Calculated properties

RPBE predicts that a single C adatom on clean RuAl(110) (remark: the same calculation in r2SCAN+rVV10 missed its lab check on barriers) has a ΔE_hop, easy direction of 1.615 eV. LDA gives titanium-doped Hf0.25Zr0.75O2, monoclinic P21/c polymorph, 6.25% cation-site doping (fully relaxed, single Zr23Hf7Ti2O64 SQS) (remark: not checked against measurements) a total energy relative to the ferroelectric orthorhombic phase (Pca21) of -45.2 meV per formula unit. DD-PBE0 on HSE06 geometries predicts that the Nb_Hf–F_O complex in monoclinic HfO2 in No. 14 (charge +1, spin 1/2, on the O site with 3 Hf at a mean 2.08 Å, about C1 symmetry, nucleus: Hf with 7 O at 2.04 to 2.28 Å, 3.47 Å from the atom with the most spin) (remark: hardly checked against measurements for such a metal; the isotropic part lacks core polarization) has an isotropic hyperfine coupling constant of ¹⁷⁷Hf of 7.88 MHz and a ¹⁷⁷Hf anisotropic hyperfine parameter b (A∥ = a + 2b) of 0.34 MHz. r2SCAN gives a Ga atom (bonded to 4 O; 3.49 Å from the defect) at an O vacancy holding one H (charge -1; as H on metal; the missing O was bonded to 1 In and 2 Ga; nearest metals In at 1.8 Å, Ga at 1.8 Å, Ga at 2.4 Å, Ga at 3.2 Å and Ga at 3.3 Å) in amorphous In-Ga-Zn oxide (In:Ga:Zn = 1:4:1) (remark: such values missed their lab check; a learned potential made the glass; metals trap two of the electrons, and in HSE06 such forms are almost never as stable as charge +1) a nuclear quadrupole coupling constant C_Q of ⁷¹Ga of 14.6 MHz and an asymmetry parameter η of the electric field gradient tensor of 0.50.